Computed values

1. dissociation of adsorbed CH₃CH₂I into adsorbed CH₃CHI and H on CH₂CHCH₂-precovered Rh(111) (3.0 CH₂CHCH₂ per nm²), surface cell area 1.01 nm²: rev-vdW-DF2 (remark: this method missed its lab check on clean surfaces' barriers; the barrier may be too high, as the path starts above the reactants' lowest state; the clean surface's value is doubtful) difference in gas-referenced transition-state energy between the covered and clean surfaces (covered − clean) 0.99 eV
2. reaction AlH3(N(CH3)3)* → AlH2(N(CH3)3)* + H* on Al-terminated Al3Ta(110) precovered with 5.7 I per nm², surface cell area 1.4 nm²: RPBE//rev-vdW-DF2 (remark: the layer rearranges into a higher form than its reference, and a lower one may exist; it binds differently on the clean surface; the clean surface's value is doubtful) difference in gas-referenced transition-state energy between the covered and clean surfaces (covered − clean) 0.72 eV
3. the reaction Ru(Me-amd)2(CO)2* → Ru(Me-amd)(CO)2* + Me-amd* on Ru(10-15) precovered with 11.8 H per nm², 1.69 nm² cell, Me-amd: N,N'-dimethylacetamidinate: optB88-vdW//rev-vdW-DF2 (remark: the same calculation in rev-vdW-DF2 missed its lab check on clean surfaces' barriers; the barrier may be far too high, as the path may not begin at the reactant's lowest pose; the saddle has no imaginary mode on a rigid slab; it binds differently on the clean surface) difference in gas-referenced transition-state energy between the covered and clean surfaces (covered − clean) 2.09 eV
4. the reaction Ni(iPr-amd)2* → Ni(iPr-amd)* + iPr-amd* on Ni/Si-terminated NiSi(111) precovered with 0.6 iPr-amd per nm², 1.54 nm² cell, iPr-amd: N,N'-diisopropylacetamidinate: optB88-vdW//rev-vdW-DF2 (remark: the same calculation in rev-vdW-DF2 missed its lab check on clean surfaces' barriers; the surface itself rearranges; the layer rearranges into a higher form than its reference, and a lower one may exist; the clean surface was searched harder than the layer; DFT didn't follow the whole path; it binds differently on the clean surface; the clean surface's value is doubtful) difference in gas-referenced transition-state energy between the covered and clean surfaces (covered − clean) 1.30 eV
5. bond-breaking step MoOCl₄* → MoCl₄* + O* on aluminum-precovered molybdenum (321), 5.4 Al nm⁻², surface cell area 1.11 nm²: RPBE//rev-vdW-DF2 (remark: the clean surface's value is doubtful) difference in gas-referenced transition-state energy between the covered and clean surfaces (covered − clean) 1.76 eV
6. surface reaction Ir(acac)(CO)₂* → Ir(CH₃C(O)CC(CH₃)O)(CO)₂* + H* on the Ir(211) surface carrying 2.2 preadsorbed Si per square nanometre, 1.82 nm² cell, acac: acetylacetonate: optB88-vdW//rev-vdW-DF2 (remark: the same calculation in rev-vdW-DF2 missed its lab check on clean surfaces' barriers; it binds differently on the clean surface) difference in gas-referenced transition-state energy between the covered and clean surfaces (covered − clean) 0.56 eV
7. the reaction TiCl4* → TiCl3* + Cl* on Al-terminated γ-TiAl(110) precovered with 6.6 C2H5 per nm², 1.37 nm² cell: RPBE//rev-vdW-DF2 (remark: the saddle has no imaginary mode on a rigid slab; the surface itself rearranges; the layer rearranges into a higher form than its reference, and a lower one may exist; may include a further rebuilding of the surface; it binds differently on the clean surface) difference in gas-referenced transition-state energy between the covered and clean surfaces (covered − clean) 3.44 eV
8. reaction Mo((CH3)3CN)2(N(CH3)2)2* → Mo((CH3)3CN)2(N(CH3)2)* + N(CH3)2* on Si-terminated tetragonal MoSi2(112) precovered with 4.8 Cl per nm², surface cell area 1.65 nm²: r2SCAN+rVV10//rev-vdW-DF2 (remark: the same calculation in rev-vdW-DF2 missed its lab check on clean surfaces' barriers; the surface itself rearranges; the layer rearranges into a higher form than its reference, and a lower one may exist; the clean surface was searched harder than the layer; it binds differently on the clean surface) difference in gas-referenced transition-state energy between the covered and clean surfaces (covered − clean) 2.13 eV